DFT results

HSE06 on r2SCAN geometries run on a-In–Ga–Zn–O with cation ratio In:Ga:Zn = 1:4:1, H atom (neighbours Ga at 1.59 Å (which has 3 O), Ga at 1.92 Å (5 O); nearest O at 2.46 and 2.57 Å) at an O vacancy holding one H (charge 0; as H on metal; the missing O was bonded to 1 In and 3 Ga; nearest metals Ga at 1.8 Å, Ga at 2.0 Å, Ga at 2.4 Å, In at 2.5 Å and Ga at 3.3 Å) (remark: not checked against measurements; a learned potential made the glass; this form is never the stable one in HSE06) finished: ¹H a_iso = 0.9 MHz, weakest principal hyperfine coupling to the hydrogen-1 nucleus = 0.0 MHz, principal value of A(¹H) with the second-largest magnitude = 0.3 MHz, principal hyperfine parameter Aii of ¹H (largest in magnitude) = 2.5 MHz